LAK on r2SCAN geometries predicts that an O atom (bonded to 2 In and 2 Zn; 2.96 Å from the defect) at interstitial H (charge -1; as a hydroxyl; nearest metals Ga at 2.6 Å, Ga at 2.7 Å, Zn at 2.8 Å, In at 2.9 Å and In at 3.0 Å) in a-InGaZnO4 at a low density of 5.53 g/cm³ (remark: such values missed their lab check; a learned potential made the glass; metals trap two of the electrons, and in HSE06 such forms are almost never as stable as charge +1; includes a lasting rearrangement of the glass) has a nuclear quadrupole coupling constant C_Q of ¹⁷O of 2.27 MHz.